ωB97M-V/C-PCM//B3LYP-D4 run on H3O⁺-assisted hydrolysis of SiH2(GeH3)–GeH3 (a cluster mimicking SiGe) at the Si–Ge bond in water, adduct-free direct pathway, 1 M etchant, 3 added explicit waters (remark: this method missed its lab check; probably too high, as the hydronium must stay beside the bond; ωB97M-V's barriers for Ge and SiGe are far above those from measured etch rates) finished: largest free energy barrier at 25 °C measured from the reactants or any preceding minimum = 187.7 kJ mol⁻¹, log10 k (Eyring, per bond, k in s⁻¹, 25 °C, 1 M etchant) = -20.1
r2SCAN-D4/SMD//B3LYP-D4 run on neutral Ga–O bond hydrolysis in Ga(OH)2(H2O)–OGa(OH)2(H2O) (Ga2O3 cluster model) in water, pure-water hydrolysis, 3 explicit water molecules added (remark: this method missed its lab check; the metal has fewer neighbors than in many solids, so may react far more easily than its film; the metal may hold too few waters; ωB97M-V's barriers on metals are below measured ones; forms with a further bridge, which can be much lower, were left out) finished: largest free energy barrier at 25 °C measured from the reactants or any preceding minimum = 31.0 kJ mol⁻¹, base-10 logarithm of the per-bond Eyring rate (s⁻¹) in neat water at 25 °C = 7.4
PBE0-D3(BJ)/SMD//B3LYP-D4 run on the aqueous cleavage of the Si-Si bond of SiH2(OH)-SiH2OH (a cluster model of silicon) by F⁻, 3 further explicit waters, etchant at 1 mol/L, associative path (remark: this method missed its lab check) finished: largest free energy barrier at 25 °C measured from the reactants or any preceding minimum = 67.4 kJ mol⁻¹, log10 k (Eyring, per bond, k in s⁻¹, 25 °C, 1 M etchant) = 1.0
r2SCAN-D4/SMD//B3LYP-D4 run on HF attack on cluster-modeled low-k organosilicate (Si(OSiH3)3-CH3) in water with Si-C bond rupture, 3 additional explicit waters, etchant concentration 1 mol/L, associative mechanism, alternative to the lowest-energy path located (remark: this method missed its lab check) finished: largest free energy barrier at 25 °C measured from the reactants or any preceding minimum = 161.2 kJ mol⁻¹
ωB97M-V/SMD//B3LYP-D4 run on hydrolytic Si–N scission by liquid H2O in a Si(NH2)2F-NHSiH3 cluster representing silicon nitride, 1 further explicit water, in pure water, an alternative to the lowest path found, associative path (remark: this method missed its lab check; ωB97M-V's Si-N barriers are far below those from measured etch rates) finished: largest free energy barrier at 25 °C measured from the reactants or any preceding minimum = 75.1 kJ mol⁻¹
ωB97M-V/C-PCM//B3LYP-D4 run on aqueous etch step in which H3PO4 breaks the Si-N bond of Si(NH2)2-NH in silicon nitride modeled as the ring cluster Si(NH2)2NH(SiH2NH)2, associative pathway, 3 additional explicit waters, etchant concentration 1 mol/L (remark: this method missed its lab check; ωB97M-V's Si-N barriers are far below those from measured etch rates) finished: largest free energy barrier at 25 °C measured from the reactants or any preceding minimum = 13.4 kJ mol⁻¹, log10 k (Eyring, per bond, k in s⁻¹, 25 °C, 1 M etchant) = 10.5
ωB97M-V/C-PCM//B3LYP-D4 run on Si-O bond breaking by F⁻(aq) in SiO2 modeled as a Si(OH)3-OSiH3 cluster, 1 further explicit water, etchant at 1 mol/L, associative path (remark: this method missed its lab check; with so few waters the separated reactants lie too high, so the etchant seems too reactive) finished: largest free energy barrier at 25 °C measured from the reactants or any preceding minimum = 38.4 kJ mol⁻¹, log10 k (Eyring, per bond, k in s⁻¹, 25 °C, 1 M etchant) = 6.1
ωB97M-V/C-PCM//B3LYP-D4 run on H2PO4⁻-induced splitting of Ti(OH)3-OTi(OH)3 (TiO2 model cluster) at its Ti–O bond under aqueous conditions, 3 further explicit waters, etchant at 1 mol/L, a second alternative to the lowest path found, a path on which the metal first binds the new group (remark: this method missed its lab check; the metal has fewer neighbors than in many solids, so may react far more easily than its film; the metal may hold too few waters; ωB97M-V's barriers on metals are below measured ones; forms with a further bridge, which can be much lower, were left out) finished: largest free energy barrier at 25 °C measured from the reactants or any preceding minimum = 61.7 kJ mol⁻¹
ωB97M-V/C-PCM//B3LYP-D4 run on cleavage of the Si–H bond in the silicon cluster model Si(SiH3)3–H by HCl in aqueous solution, 3 additional explicit water molecules, 1 M preassociated etchant, direct pathway without adduct formation (remark: this method missed its lab check) finished: largest free energy barrier at 25 °C measured from the reactants or any preceding minimum = 106.7 kJ mol⁻¹, log10 k (Eyring, per bond, k in s⁻¹, 25 °C, 1 M preassociated etchant) = -5.9
PBE0-D3(BJ)/SMD//B3LYP-D4 run on reaction Si(SiH3)(OH)2-SiH3 + HCl (Si-Si cleavage, aqueous, Si cluster model), 3 additional explicit water molecules, 1 M preassociated etchant, direct pathway without adduct formation (remark: this method missed its lab check) finished: largest free energy barrier at 25 °C measured from the reactants or any preceding minimum = 108.1 kJ mol⁻¹, log10 k (Eyring, per bond, k in s⁻¹, 25 °C, 1 M preassociated etchant) = -6.1
PBE0-D3(BJ)/SMD//B3LYP-D4 run on the aqueous cleavage of the Si-O bond of SiH3-OSiH3 (a cluster model of hydrogen silsesquioxane) by HF, 3 further explicit waters, etchant at 1 mol/L, associative path (remark: this method missed its lab check) finished: largest free energy barrier at 25 °C measured from the reactants or any preceding minimum = 51.0 kJ mol⁻¹, log10 k (Eyring, per bond, k in s⁻¹, 25 °C, 1 M etchant) = 3.9
ωB97M-V/C-PCM//B3LYP-D4 run on Si–Si backbond rupture by HF in an aqueous medium at a Si(100) site modeled as Si(OH)F-Si on an edge of a Si10 cage with H termination, associative pathway, 3 additional explicit waters, etchant concentration 1 mol/L (remark: this method missed its lab check) finished: largest free energy barrier at 25 °C measured from the reactants or any preceding minimum = 66.1 kJ mol⁻¹, log10 k (Eyring, per bond, k in s⁻¹, 25 °C, 1 M etchant) = 1.2
PBE0-D3(BJ)/SMD//B3LYP-D4 run on the aqueous cleavage of the Si-C bond of SiF3-CH3 (a cluster model of a low-k organosilicate) by water, 4 further explicit waters, in pure water, associative path (remark: this method missed its lab check) finished: largest free energy barrier at 25 °C measured from the reactants or any preceding minimum = 148.2 kJ mol⁻¹, base-10 logarithm of the per-bond Eyring rate (s⁻¹) in neat water at 25 °C = -13.2
ωB97M-V/SMD//B3LYP-D4 run on wet-etch reaction in which liquid water breaks the Si-Si bond of silicon modeled as a SiH2(SiH3)-SiH3 cluster, neat H₂O, direct path not via an adduct, 3 added explicit H₂O (remark: this method missed its lab check) finished: largest free energy barrier at 25 °C measured from the reactants or any preceding minimum = 130.7 kJ mol⁻¹, base-10 logarithm of the per-bond Eyring rate (s⁻¹) in neat water at 25 °C = -10.1
r2SCAN-D4/SMD//B3LYP-D4 run on the aqueous oxidation of the Ge-H bond of Ge(SiH3)(OH)2-H (a cluster model of SiGe) by HO2⁻, 3 further explicit waters, etchant at 1 mol/L, one-step oxidation (remark: this method missed its lab check; ωB97M-V's barriers for Ge and SiGe are far above those from measured etch rates) finished: largest free energy barrier at 25 °C measured from the reactants or any preceding minimum = 51.9 kJ mol⁻¹, log10 k (Eyring, per bond, k in s⁻¹, 25 °C, 1 M etchant) = 3.7
LC-ωPBE-D3(BJ)/SMD//B3LYP-D4 run on the aqueous cleavage of the Ge-H bond of GeH(SiH3)F-H (a cluster model of SiGe) by OH⁻, 3 further explicit waters, etchant at 1 mol/L, an alternative to the lowest path found, associative path (remark: this method missed its lab check; rough, as a constrained structure stands in for a saddle; ωB97M-V's barriers for Ge and SiGe are far above those from measured etch rates) finished: largest free energy barrier at 25 °C measured from the reactants or any preceding minimum = 106.4 kJ mol⁻¹
ωB97M-V/C-PCM//B3LYP-D4 run on aqueous oxidation of the Ge-Ge bond of GeH3-GeH3 (a cluster model of germanium) by peracetic acid, oxidation by a one-step mechanism, 1 mol dm⁻³ etchant, 3 explicit water molecules added (remark: this method missed its lab check; B3LYP-D4 and ωB97M-V disagree, so the saddle may be misplaced; probably too high, as this functional overestimates saddles with a long O-O bond; ωB97M-V's barriers for Ge and SiGe are far above those from measured etch rates) finished: largest free energy barrier at 25 °C measured from the reactants or any preceding minimum = 163.2 kJ mol⁻¹, log10 k (Eyring, per bond, k in s⁻¹, 25 °C, 1 M etchant) = -15.8
r2SCAN-D4/SMD//B3LYP-D4 run on aqueous cleavage of the Si-O bond of Si(OH)2F-OSiH3 (a cluster model of SiO2) by water (helped by acetic acid), associative pathway, 3 additional explicit waters, etchant concentration 1 mol/L (remark: this method missed its lab check) finished: largest free energy barrier at 25 °C measured from the reactants or any preceding minimum = 50.5 kJ mol⁻¹, log10 k (Eyring, per bond, k in s⁻¹, 25 °C, 1 M etchant) = 4.0
r2SCAN-D4/SMD//B3LYP-D4 run on aqueous cleavage of the Si-N bond of Si(SiH3)(NH2)2-NHSiH3 (a cluster model of silicon-rich nitride) by water, 3 additional explicit water molecules, pure water, associative mechanism (remark: this method missed its lab check; ωB97M-V's Si-N barriers are far below those from measured etch rates) finished: largest free energy barrier at 25 °C measured from the reactants or any preceding minimum = 62.1 kJ mol⁻¹, base-10 logarithm of the per-bond Eyring rate (s⁻¹) in neat water at 25 °C = 1.9
ωB97M-V/SMD//B3LYP-D4 run on aqueous cleavage of the Si-O bond of Si(OH)3-OH by HF with H3PO4, associative mechanism, 3 additional explicit waters, preformed etchant complex at 1 mol/L (remark: this method missed its lab check) finished: largest free energy barrier at 25 °C measured from the reactants or any preceding minimum = 57.2 kJ mol⁻¹, log10 k (Eyring, per bond, k in s⁻¹, 25 °C, 1 M preassociated etchant) = 2.8
LC-ωPBE-D3(BJ)/SMD//B3LYP-D4 run on aqueous Ge-Ge hydrolysis in SiGe modeled as the Ge(GeH3)(SiH3)(OH)-GeH3 cluster, alt. to lowest path found, direct mechanism with no adduct intermediate, pure H₂O, 3 additional explicit H₂O (remark: this method missed its lab check; rough, as a constrained structure stands in for a saddle; ωB97M-V's barriers for Ge and SiGe are far above those from measured etch rates) finished: largest free energy barrier at 25 °C measured from the reactants or any preceding minimum = 163.0 kJ mol⁻¹
PBE0-D3(BJ)/SMD//B3LYP-D4 run on F⁻-assisted hydrolysis of the Si–O bond in Si(OSiH3)(OH)2-OSiH3 (SiO2 cluster model) in aqueous solution, associative pathway, 3 additional explicit waters, etchant concentration 1 mol/L (remark: this method missed its lab check) finished: largest free energy barrier at 25 °C measured from the reactants or any preceding minimum = 73.7 kJ mol⁻¹, log10 k (Eyring, per bond, k in s⁻¹, 25 °C, 1 M etchant) = -0.1
ωB97M-V/SMD//B3LYP-D4 run on HF2⁻-induced splitting of GeCl2(OH)-OGeH3 (GeO2 model cluster) at its Ge–O bond under aqueous conditions, associative pathway, second alternative to the lowest one located, 3 additional explicit waters, etchant concentration 1 mol/L (remark: this method missed its lab check) finished: largest free energy barrier at 25 °C measured from the reactants or any preceding minimum = 32.9 kJ mol⁻¹
ωB97M-V/C-PCM//B3LYP-D4 run on Ge-Si bond oxidation in an aqueous medium with H2O2 as the oxidizing agent (SiGe represented by a GeH(SiH3)2-SiH3 cluster), with 3 more explicit water molecules and 1 mol dm⁻³ etchant, oxidation in more than one step, not the most favourable route found (remark: this method missed its lab check; ωB97M-V's barriers for Ge and SiGe are far above those from measured etch rates) finished: largest free energy barrier at 25 °C measured from the reactants or any preceding minimum = 142.3 kJ mol⁻¹
r2SCAN-D4/SMD//B3LYP-D4 run on the aqueous cleavage of the Si-N bond of Si(NH2)3-N(CH3)2 (a cluster model of SiCN) by HF with H3O⁺, 3 further explicit waters, etchant at 1 mol/L, its parts already together, an alternative to the lowest path found, associative path (remark: this method missed its lab check; ωB97M-V's Si-N barriers are far below those from measured etch rates) finished: largest free energy barrier at 25 °C measured from the reactants or any preceding minimum = 44.6 kJ mol⁻¹
ωB97M-V/SMD//B3LYP-D4 run on aqueous cleavage of the Hf-O bond of Hf(OH)3-OY(OH)2(H2O) (a cluster model of doped or mixed HfO2) by HF, 3 additional explicit H₂O, etchant at 1 mol L⁻¹, path starting with binding of the new group at the metal center (remark: this method missed its lab check; the metal has fewer neighbors than in many solids, so may react far more easily than its film; the metal may hold too few waters; ωB97M-V's barriers on metals are below measured ones; forms with a further bridge, which can be much lower, were left out) finished: largest free energy barrier at 25 °C measured from the reactants or any preceding minimum = 62.5 kJ mol⁻¹, log10 k (Eyring, per bond, k in s⁻¹, 25 °C, 1 M etchant) = 1.8
LC-ωPBE-D3(BJ)/SMD//B3LYP-D4 run on F⁻-assisted aqueous reaction Si(NH2)2F-NHSiH3 + H2O (Si–N cleavage, silicon nitride cluster model), associative pathway, second alternative to the lowest one located, 3 additional explicit waters, etchant concentration 1 mol/L (remark: this method missed its lab check; ωB97M-V's Si-N barriers are far below those from measured etch rates) finished: largest free energy barrier at 25 °C measured from the reactants or any preceding minimum = 68.9 kJ mol⁻¹
r2SCAN-D4/SMD//B3LYP-D4 run on Ga-P bond oxidation in an aqueous medium with Br2 as the oxidizing agent (GaP represented by a GaCl2(H2O)-PH2 cluster), with 3 extra water molecules treated explicitly, 1 mol L⁻¹ etchant, oxidation via a multistep mechanism (remark: this method missed its lab check; the metal has fewer neighbors than in many solids, so may react far more easily than its film; the metal may hold too few waters; ωB97M-V's barriers on metals are below measured ones) finished: largest free energy barrier at 25 °C measured from the reactants or any preceding minimum = 13.6 kJ mol⁻¹, log10 k (Eyring, per bond, k in s⁻¹, 25 °C, 1 M etchant) = 10.4
LC-ωPBE-D3(BJ)/SMD//B3LYP-D4 run on neutral Si–N bond hydrolysis in Si(CH3)2(NH2)–NHSiH3 (SiCN cluster model) in water, neat H₂O, direct path not via an adduct, 3 added explicit H₂O (remark: this method missed its lab check; a lower path may exist; ωB97M-V's Si-N barriers are far below those from measured etch rates) finished: largest free energy barrier at 25 °C measured from the reactants or any preceding minimum = 116.6 kJ mol⁻¹, base-10 logarithm of the per-bond Eyring rate (s⁻¹) in neat water at 25 °C = -7.6
ωB97M-V/SMD//B3LYP-D4 run on oxidation by aqueous HO2⁻ of the Si–H bond in silicon modeled as a Si(SiH3)F2–H cluster, with 3 extra water molecules treated explicitly, 1 mol L⁻¹ etchant, oxidation via a multistep mechanism (remark: this method missed its lab check; probably too high, as this functional overestimates saddles with a long O-O bond) finished: largest free energy barrier at 25 °C measured from the reactants or any preceding minimum = 74.0 kJ mol⁻¹, log10 k (Eyring, per bond, k in s⁻¹, 25 °C, 1 M etchant) = -0.2, base-10 logarithm of the second-order rate constant per bond in L/(mol·s) from the Eyring equation at 25 °C and infinite dilution = 8.8
ωB97M-V/C-PCM//B3LYP-D4 run on oxidation of the silicon model compound Si(SiH3)2F–H at the Si–H bond with AcOOH in water, with 3 extra water molecules treated explicitly, 1 mol L⁻¹ etchant, oxidation via a multistep mechanism (remark: this method missed its lab check) finished: largest free energy barrier at 25 °C measured from the reactants or any preceding minimum = 103.3 kJ mol⁻¹, log10 k (Eyring, per bond, k in s⁻¹, 25 °C, 1 M etchant) = -5.3
ωB97M-V/SMD//B3LYP-D4 run on H3PO4-promoted Si–O bond cleavage by water in the titanium silicate cluster Si(OH)3-OTi(OH)3 in aqueous solution, 3 additional explicit waters, etchant concentration 1 mol/L, associative mechanism, alternative to the lowest-energy path located (remark: this method missed its lab check; the metal has fewer neighbors than in many solids, so may react far more easily than its film; the metal may hold too few waters; forms with a further bridge, which can be much lower, were left out) finished: largest free energy barrier at 25 °C measured from the reactants or any preceding minimum = 87.7 kJ mol⁻¹